Crystal	Case	Method	Remark	Result
hexagonal GaN	defect pair of a B dopant on a Ga site and a N self-interstitial (B<sub>Ga</sub>–N<sub>i</sub>), charge +2, Cs symmetry, local vibrational mode: the 4th highest of 11	DFT (r2SCAN)	-	fractional contribution of the defect's nitrogen atom to the kinetic energy of the mode 0.59; kinetic energy distribution (KED) fraction of the mode for N at 1.40 Å from the defect N (higher-share atom of 2) 0.19; E<sub>kin</sub>(atom)/E<sub>kin</sub>(mode) for N at 1.40 Å from the defect N (smaller ratio of 2 such atoms) 0.19; polar angle θ of the displacement relative to c (defect N) 90 deg
zinc-blende SiC	defect pair of a B dopant on a C site and an O dopant on a C site (BC–OC), 3C polytype, charge +1, Cs symmetry, local vibrational mode: the only one, mainly a stretch of Si-B	DFT (r2SCAN)	may lie within the host's longitudinal optical band	fractional contribution of the defect's boron atom to the kinetic energy of the mode 0.62; fraction of the mode's kinetic energy on a Si atom 1.85 Å from the defect's B atom 0.13; angle of the mode eigenvector to a ⟨111⟩ axis at the defect's boron atom 26 deg